| Formula | Case | Method | Remark | Result |
|---|---|---|---|---|
| two-atom system of uncharged Ne and Hf in free space | lowest state identified, spin-unrestricted SCF | scalar-relativistic r2SCAN | - | 2M_S at R = 0.6 Å 0.00; 2M_S at R = 0.7 Å 2; 2M_S at R = 0.8 Å 2; 2M_S at R = 1.8 Å 2; 2M_S at R = 2 Å 2; 2M_S at R = 2.2 Å 2 |
| an isolated pair of neutral Sb and Bi atoms | lowest electronic state found, spin-unrestricted | scalar-relativistic r2SCAN | - | 2M_S at R = 1 Å 0.00; 2M_S at R = 1.1 Å 0.00; 2M_S at R = 1.2 Å 0.00; 2M_S at R = 1.3 Å 0.00; 2M_S at R = 1.4 Å 0.00; 2M_S at R = 1.5 Å 0.00 |
| two-atom system of uncharged Mg and Ge in free space | lowest state identified, spin-unrestricted SCF | scalar-relativistic r2SCAN | - | 2M_S at R = 0.5 Å 0.00; 2M_S at R = 0.6 Å 2; 2M_S at R = 0.7 Å 0.00; 2M_S at R = 0.8 Å 0.00; 2M_S at R = 0.9 Å 2; 2M_S at R = 1 Å 2 |
| two-atom system of uncharged F and Cl in free space | lowest state identified, spin-unrestricted SCF | scalar-relativistic r2SCAN | - | 2M_S at R = 0.35 Å 2; 2M_S at R = 0.5 Å 0.00; 2M_S at R = 0.6 Å 0.00; 2M_S at R = 0.7 Å 0.00; 2M_S at R = 0.8 Å 0.00; 2M_S at R = 0.9 Å 0.00 |
| two-atom system of uncharged Kr and Pt in free space | lowest state identified, spin-unrestricted SCF | scalar-relativistic PBE0 | unlike r2SCAN's | 2M_S at R = 2.6 Å 0.00 |
| two-atom system of uncharged Mg and Ru in free space | lowest state identified, spin-unrestricted SCF | scalar-relativistic r2SCAN | - | 2M_S at R = 0.5 Å 0.00; 2M_S at R = 0.8 Å 2; 2M_S at R = 0.9 Å 0.00; 2M_S at R = 1 Å 0.00; 2M_S at R = 1.1 Å 0.00; 2M_S at R = 1.2 Å 0.00 |
| two-atom system of uncharged B and Ta in free space | lowest state identified, spin-unrestricted SCF | scalar-relativistic r2SCAN | - | 2M_S at R = 0.15 Å 2; 2M_S at R = 0.2 Å 2; 2M_S at R = 0.4 Å 2; 2M_S at R = 0.45 Å 2; 2M_S at R = 0.5 Å 2; 2M_S at R = 0.6 Å 2 |
| an isolated pair of neutral N and S atoms | lowest electronic state found, spin-unrestricted | scalar-relativistic r2SCAN | - | 2M_S at R = 0.1 Å 3; 2M_S at R = 0.125 Å 3; 2M_S at R = 0.15 Å 3; 2M_S at R = 0.2 Å 1; 2M_S at R = 0.25 Å 1; 2M_S at R = 0.3 Å 1 |